Computed values

| compound | space group | case | theory | remark | result | experiment |
|---|---|---|---|---|---|---|
| BaMg₂P₂ | P3̄m1 | lattice fixed to that of BaCd₂P₂ | PET-OMat-S (machine-learned potential) | - | lowest zone-center optical phonon frequency (negative if imaginary) 95.41 cm-1 | - |
| Sn5Ge3 | Cm | +2% uniaxial strain along [010] | DFT (PBEsol) | - | volume per atom 30 Å^3/atom | - |
| thortveitite (Sc2Si2O7) | C2/m | +1% biaxial strain in the (001) plane | DFT (PBEsol) | - | calculated E_g^dir 4.432 eV | - |
| Pt2Co3AgAl6 | P-3m1 | - | PET-OMat-S (machine-learned potential) | - | lowest zone-center optical phonon frequency (negative if imaginary) 54.29 cm-1 | - |
| Co₂OSeI₂ | P4mm | - | SevenNet-0 (machine-learned potential) | - | volume per atom 24 Å^3/atom | - |
| ordered AlAs₀.₂₅Sb₀.₇₅ | Cmmm | - | DFT (PBEsol) | - | formation energy per atom 0.1 eV per atom | - |
| Th2CeO6 | Immm | +1.6% uniaxial strain along [001] | MACE-MPA-0 (machine-learned potential) | - | ΔE vs. the undeformed cell 2.115 meV per atom; uniaxial stress (+ tensile, − compressive) 2.917 GPa | - |
| Be2ZnH6 | C222 | - | mBJ | doubtful | conduction-band effective mass 0.77 m₀ | - |
| ScCu₂InO₄ | P3̄m1 | - | r2SCAN meta-GGA | - | G_H 44.30 GPa; Hill-averaged Young's modulus 120.6 GPa; stiffness matrix element C11 206.1 GPa; stiffness matrix element C12 77.28 GPa; stiffness matrix element C13 108.3 GPa | - |
| cinnabar CdTe | P3221 | on the lattice of HgTe | PBE+D3 | doubtful: the gap is so narrow that the bands may be crossed or inverted | calculated energy gap 0.1 eV | unstrained CdTe (F-43m): band gap = 1.45 eV (bulk) |
| Sr2ScNbO6 | Amm2 | +3% biaxial strain in the (010) plane | WC | - | volume per atom 14 Å^3/atom | - |
| Janus SnSSe | P3m1 | under biaxial strain of +0.8% in the (0001) plane | HSE06@PBE | - | calculated E_g^dir 1.765 eV | - |